Calculated properties

According to HISS, a sheet of In6TeS2Se3 (Cm) (2 layers) has a CBM effective mass of 0.19 m₀. According to r2SCAN+SOC, LaYCu2Hf4N8 (Amm2, no. 38) has a CBM effective mass of 0.61 m₀.